r²SCAN+rVV10 gives the etch step (*O)3SiF + HCl(g) + NH3(g) → (*O)2SiClF + *OH + NH3(g) (HCl breaking the Si-O back bond, with NH3 as the proton's relay) on α-cristobalite SiO<sub>2</sub>(101) surface with 4.9 single silanols/nm² (simulation cell of 1.63 nm²) (remark: the saddle covers only a later part of the step) a change in surface-normal dipole per cell at the TS vs. the pre-reaction surface (outward positive) of 0.23 e Å.
r²SCAN+rVV10 gives the reaction SiH3Cl(g) → SiH2Cl* + H* (dissociative adsorption) at the two atoms of one dimer (bare Si and bare Si) on otherwise saturated Cl/Si(001)-(2×1) surface (in-plane supercell area of 2.36 nm²) an out-of-plane dipole moment change per cell from the starting surface to the transition state (outward positive) of 0.02 e Å, a q<sub>Hirshfeld</sub>(reacting H) at the TS of -0.05 e and a change in the cell's outward dipole (with the products adsorbed, from the surface before the step) of 0.00 e Å.
r²SCAN+rVV10 gives the etch step (*Ge)2GeF2 + HF(g) → (*Ge)GeF3 + *GeH (HF breaking the Ge-Ge back bond; once the site has reacted with 1 HF) on hydrogen-passivated Ge(100)-2×1 surface with one hydrogen atom on each dimer atom (simulation cell of 1.28 nm²) a change in surface-normal dipole per cell at the TS vs. the pre-reaction surface (outward positive) of -0.11 e Å, a Hirshfeld partial charge on the reacting fluorine in the transition state of -0.13 e, a Hirshfeld partial charge on the reacting hydrogen in the transition state of 0.04 e and a change in surface-normal dipole per cell with products adsorbed vs. the pre-reaction surface (outward positive) of -0.14 e Å.
r²SCAN+rVV10 predicts that the etch step (*N)3Si(NH2) + HF(g) + H2O(g) → (*N)3SiF + H2O(g) + NH3(g) (HF replacing NH2, with H2O as the proton's relay) on β-Si<sub>3</sub>N<sub>4</sub>(10-10) with 4.5 × 10¹⁴ NH<sub>2</sub>/cm² and 4.5 × 10¹⁴ NH/cm² (simulation cell of 1.32 nm²) has a Δμ per cell along the outward normal (final minus initial surface, any gaseous product removed) of -0.09 e Å.
r²SCAN+rVV10 predicts that the etch step (*Ge)(*GeH)(*Si)Si(OH) + HF(g) → (*GeH)(*Si)SiF(OH) + *GeH (HF breaking the Si-Ge back bond) on OH/H-terminated Si<sub>0.5</sub>Ge<sub>0.5</sub>(100) (OH on Si and H on Ge in each dimer, alternating sides of the row) (reacting Si initially bonded to O (1.66 Å), Si (2.36 Å), Ge (2.39 Å) and Ge (2.47 Å), breaking the 2.39 Å bond, cell area 1.22 nm²) (remark: one random arrangement of the alloy) has a change in surface-normal dipole per cell at the TS vs. the pre-reaction surface (outward positive) of -0.08 e Å, a Hirshfeld partial charge on the reacting germanium in the transition state of 0.02 e, a Hirshfeld partial charge on the reacting silicon in the transition state of 0.24 e, a Hirshfeld partial charge on the reacting fluorine in the transition state of -0.20 e, a Hirshfeld partial charge on the reacting hydrogen in the transition state of 0.01 e and a change in surface-normal dipole per cell with products adsorbed vs. the pre-reaction surface (outward positive) of -0.13 e Å.
r²SCAN+rVV10 gives the reaction H(g) + SiH2Cl* → SiH2* + HCl(g) (abstraction by a radical) at a surface C atom on 4H-SiC(000-1) slab with the remaining surface sites capped by H atoms (next to one H-capped C atom, supercell area 0.98 nm²) an out-of-plane dipole moment change per cell from the starting surface to the transition state (outward positive) of -0.03 e Å and a reaction-induced change in the cell's outward surface dipole, with any gaseous byproduct removed, relative to the surface before the step of 0.13 e Å.